Simulation summary

| Compound | Space group | System | Theory | Remark | Surface energy [J/m²] |
|---|---|---|---|---|---|
| rhombohedral BaSrO2(11-20) surface | R-3m | film thickness 9.6 Å | vdW-DF-cx | doubtful: it includes the strain energy of another functional's geometry | 1.3 |
| tetragonal TaVC2(110) surface | P4/mmm | film thickness 8.6 Å | PET-OMAD-S (machine-learned potential) | - | 1.4 |
| monoclinic FeNiP4(110) surface | P2/m | film thickness 7.5 Å | PET-OMat-S (machine-learned potential) | - | 0.9 |
| BaLaBi | Imm2 | (010) surface, 10.4 Å film | PET-OMAD-S (machine-learned potential) | - | 0.4 |